Crystal, Symmetry, System, Method, Formation energy from the elements [eV/atom]
Lu3ScPb2Te2, P3m1, -, r2SCAN meta-GGA, -0.98
RbCuS, Pnma, -, r²SCAN+rVV10, -0.83
Ba4ThTi3O12, R3m, -, GGA-PBEsol, -3.23
Nb2O3BrCl3, #33, -, r2SCAN meta-GGA, -2.11
Pd2CuZn, Fm-3m, -, GGA-PBEsol, -0.40
MgAlGe, #62, no spin, r2SCAN meta-GGA, -0.08
VCuBe4, P3m1, -, DFT-LDA, -0.12
K2TlSbS3, #8, -, r²SCAN+rVV10, -0.89